First-principles data

tetragonal SrRu₂GeAs in I4mm, no. 107
functional: DFT (LDA)
remark: doubtful: it includes the strain energy of another functional's geometry
formation energy: -0.61 eV atom⁻¹

kyanite (Al2SiO5) in P-1
functional: hybrid DFT (HSE06)
theoretical largest spacing between adjacent energy levels near the Fermi level: 7.723 eV
theoretical energy gap between occupied and unoccupied states: 7.723 eV
lab value: band gap 9.4 eV (kyanite, 300 K, normal-incidence specular reflectance)

Ti3Ag3S8 in R-3m, neutral Xe interstitial, 28-atom cell, from the pure elements
functional: hybrid DFT (HSE06)
remark: doubtful: it includes the strain energy of another functional's geometry
E_form: 2.67 eV

Ti3Pd4Al in Pmma, neutral Ti-on-Al antisite, 32-atom cell
functional: DFT (PBEsol)
DOS within ~0.4 eV of EF: 1.036 states/eV per atom
DOS spin polarization near EF: 1.73 %
cell spin magnetic moment: 1.363 μB
largest on-site spin moment: 0.299 μB

paraelectric SbSI, neutral interstitial antimony (Sbᵢ), vs. pure elements, 24 atoms/cell
functional: vdW-DF3-opt1
remark: doubtful: it includes the strain energy of another functional's geometry
E_form: 2.48 eV

IrF4 in Fdd2, (010) surface, 14.3 Å film
functional: DFT (PBEsol)
E_vac − E_VBM: 7.28 eV

orthorhombic Ca₃RhCu in Pmmn, no. 59, (0 0 1)-oriented surface, film 19.4 angstroms in thickness
functional: DFT (PBEsol)
surface energy σ: 0.68 J m⁻²

monoclinic KSnH in P2₁/m, no. 11, (0 1 0)-oriented surface, film 13.7 angstroms in thickness
functional: DFT (PBEsol)
theoretical smallest direct gap: 0.454 eV

Ba₂In₃Bi₂, (100) thin film, thickness: approx. 12 Å, indexing: ordered cell, substitution: Sb for outermost Bi
functional: DFT (r2SCAN)
DOS within ~0.2 eV of EF: 0.436 states/eV per atom

Al2SiTe in I-42d
functional: hybrid DFT (HSE06)
bulk modulus B: 59 GPa

monoclinic Ba₂PtZn₂ in C2/m, no. 12, palladium at the platinum position (Pd_Pt), substituted fraction x = 1/6
functional: N12
DOS within ~0.4 eV of EF: 0.650 states/eV per atom

orthorhombic Ba₂Zn₃In₄Ga in C222, no. 21, tin at the indium position (Sn_In) (site 2 of 3), substituted fraction x = 1/12
functional: DFT (PBEsol)
lattice parameter a: 6.555 Å
b: 6.587 Å
c-axis lattice parameter: 11.43 Å
mean dopant–neighbour distance over the 4 closest atoms: 2.802 Å
change in average atomic volume: 0.022 %

hexagonal NbB₂, barium at the niobium position (Ba_Nb), substituted fraction x = 1/8
functional: hybrid DFT (HSE06)
DOS within ~0.4 eV of EF: 0.288 states/eV per atom

tetragonal Sc₂MoGa₅ in I4mm, no. 107
functional: DFT (r2SCAN)
mean atomic volume: 16.6 Å^3/atom

monoclinic AgZnInTe₃ in Cm, no. 8, (0 1 0)-oriented surface, film 6.7 angstroms in thickness
functional: hybrid DFT (HSE06)
average nearest-neighbor distance: 2.671 Å
slab thickness between the outermost nuclei: 5.059 Å
shortest interatomic contact: 2.575 Å

Re2SeTe3 in P-1
functional: rVV10
theoretical smallest direct gap: 0.764 eV